Q: What does GGA-PBEsol give for tetragonal Sb4BNAs4 (I-4, tetragonal)?
A: The single-crystal elastic constant C33 is 118.1 GPa, the single-crystal elastic constant C44 is 23.22 GPa, the Poisson's ratio νH in the Hill approximation is 0.320, the polycrystalline longitudinal sound velocity is 3.723 km/s, the polycrystalline transverse sound velocity is 1.915 km/s and the elastic Debye temperature θD is 229.2 K.

Task: estimate the GGA-PBEsol result for tetragonal RuNiSrGe2 (I-4m2, tetragonal).
Answer: single-crystal elastic constant C33 100.4 GPa, single-crystal elastic constant C44 67.31 GPa, direction-averaged Drude plasma frequency 3.729 eV, ωp (basal plane) 3.411 eV, ħω_p,c 4.294 eV and directionally averaged resistivity–mean free path product 19.02 10⁻¹⁶ Ω m²

Q: What does HSE give for tetragonal PdSrBaO2Se (I4/mmm, tetragonal)?
A: The single-crystal elastic constant C33 is 103.8 GPa, the single-crystal elastic constant C44 is 16.17 GPa, the maximum zone-centre vibrational frequency of the computational cell is 706.7 1/cm, the Poisson's ratio νH in the Hill approximation is 0.286, the polycrystalline longitudinal sound velocity is 4.469 km/s and the polycrystalline transverse sound velocity is 2.445 km/s.

Task: estimate the HSE06+D3(BJ) result for TiSnPtTe6 (P3m1).
Answer: single-crystal elastic constant C33 65.82 GPa, single-crystal elastic constant C44 17.79 GPa and Poisson's ratio νH in the Hill approximation 0.316

Task: estimate the HSE result for hexagonal AlSc3O (P6_3/mmc, hexagonal).
Answer: single-crystal elastic constant C33 207.1 GPa, single-crystal elastic constant C44 60.17 GPa, Poisson's ratio νH in the Hill approximation 0.212, polycrystalline longitudinal sound velocity 7.432 km/s, polycrystalline transverse sound velocity 4.493 km/s and elastic Debye temperature θD 574.1 K

Q: What does GGA-PBEsol give for Rb3YBr6 (R-3)?
A: The single-crystal elastic constant C33 is 13.39 GPa, the single-crystal elastic constant C44 is 4.27 GPa, the Poisson's ratio νH in the Hill approximation is 0.347, the polycrystalline longitudinal sound velocity is 2.258 km/s, the polycrystalline transverse sound velocity is 1.093 km/s and the elastic Debye temperature θD is 106.8 K.

Q: What does GGA-PBEsol give for tetragonal CuNiTi4 (P4/mmm, tetragonal)?
A: The single-crystal elastic constant C33 is 172.2 GPa, the single-crystal elastic constant C44 is 89.01 GPa, the direction-averaged Drude plasma frequency is 3.631 eV, the ωp (basal plane) is 3.999 eV, the ħω_p,c is 2.752 eV and the directionally averaged resistivity–mean free path product is 14.21 10⁻¹⁶ Ω m².

Task: estimate the GGA-PBEsol result for hexagonal Zr4B2SnGe (P-6m2, hexagonal).
Answer: single-crystal elastic constant C33 225.7 GPa, single-crystal elastic constant C44 88.45 GPa, Poisson's ratio νH in the Hill approximation 0.228, polycrystalline longitudinal sound velocity 5.931 km/s, polycrystalline transverse sound velocity 3.519 km/s and elastic Debye temperature θD 442.2 K

Task: estimate the GGA-PBEsol result for hexagonal AlIrTa (P-62m, hexagonal).
Answer: single-crystal elastic constant C33 378.2 GPa, single-crystal elastic constant C44 109.0 GPa, Poisson's ratio νH in the Hill approximation 0.304, polycrystalline longitudinal sound velocity 5.106 km/s, polycrystalline transverse sound velocity 2.708 km/s and elastic Debye temperature θD 362.5 K

Q: What does GGA-PBEsol give for tetragonal Cd3Pt (P4/mmm, tetragonal)?
A: The single-crystal elastic constant C33 is 105.8 GPa, the single-crystal elastic constant C44 is 14.49 GPa, the Poisson's ratio νH in the Hill approximation is 0.402 and the polycrystalline longitudinal sound velocity is 3.153 km/s.

Task: estimate the GGA-PBEsol result for rhombohedral NbCaO3 (R3c, rhombohedral).
Answer: single-crystal elastic constant C33 159.4 GPa, single-crystal elastic constant C44 82.71 GPa, Poisson's ratio νH in the Hill approximation 0.330, polycrystalline longitudinal sound velocity 7.167 km/s, polycrystalline transverse sound velocity 3.615 km/s and elastic Debye temperature θD 523.1 K

Q: What does rVV10 give for trigonal W4Se5Te3 (P3m1, trigonal)?
A: The single-crystal elastic constant C33 is 54.62 GPa, the single-crystal elastic constant C44 is 15.25 GPa and the Poisson's ratio νH in the Hill approximation is 0.224.

Q: What does GGA-PBEsol give for Sc6Sn2N (P-3m1)?
A: The single-crystal elastic constant C33 is 159.1 GPa, the single-crystal elastic constant C44 is 51.25 GPa, the Poisson's ratio νH in the Hill approximation is 0.235, the polycrystalline longitudinal sound velocity is 5.642 km/s, the polycrystalline transverse sound velocity is 3.321 km/s and the elastic Debye temperature θD is 407.5 K.

Task: estimate the GGA-PBEsol result for trigonal PbGe2 (P-3m1, trigonal).
Answer: single-crystal elastic constant C33 83.45 GPa, single-crystal elastic constant C44 20.59 GPa, Poisson's ratio νH in the Hill approximation 0.291, polycrystalline longitudinal sound velocity 3.369 km/s, polycrystalline transverse sound velocity 1.830 km/s and elastic Debye temperature θD 198.8 K

Task: estimate the HSE result for tetragonal PtRh2V3 (P4/mmm, tetragonal).
Answer: single-crystal elastic constant C33 441.5 GPa, single-crystal elastic constant C44 108.5 GPa, Poisson's ratio νH in the Hill approximation 0.329, polycrystalline longitudinal sound velocity 5.972 km/s, polycrystalline transverse sound velocity 3.013 km/s and elastic Debye temperature θD 423.4 K

Q: What does GGA-PBEsol give for Ba3Sc4O9 (R-3)?
A: The single-crystal elastic constant C33 is 271.9 GPa, the single-crystal elastic constant C44 is 45.29 GPa, the Poisson's ratio νH in the Hill approximation is 0.284, the polycrystalline longitudinal sound velocity is 6.362 km/s, the polycrystalline transverse sound velocity is 3.494 km/s and the elastic Debye temperature θD is 479.8 K.